Calculated properties

TiHf2C3 (P-3m1, trigonal) | PBEsol | formation energy -0.96 eV per atom
Ag2Mg (Cmcm, orthorhombic) | PET-OMAD-S (machine-learned potential) | formation energy -0.19 eV per atom
4H-NbSe2 (P-6m2, hexagonal) | r²SCAN (remark: doubtful: it includes the strain energy of another functional's geometry) | formation energy -0.97 eV per atom
ordered Al0.125In0.125Ga0.75P0.5As0.5 (P1, triclinic) | PBE+D3(BJ) | formation energy -0.34 eV per atom
Mo2VTiS8 (P-1, triclinic) | rVV10 | formation energy -0.94 eV per atom
ordered Zr0.5Ti0.5Ni4As2 (Cmmm, orthorhombic) | PBEsol | formation energy -0.55 eV per atom
CdZnSSe (Pmc21) | LDA (remark: doubtful: it includes the strain energy of another functional's geometry) | formation energy -0.62 eV per atom
PtK2S2 (Immm, orthorhombic) | RPBE (remark: doubtful: it includes the strain energy of another functional's geometry) | formation energy -0.82 eV per atom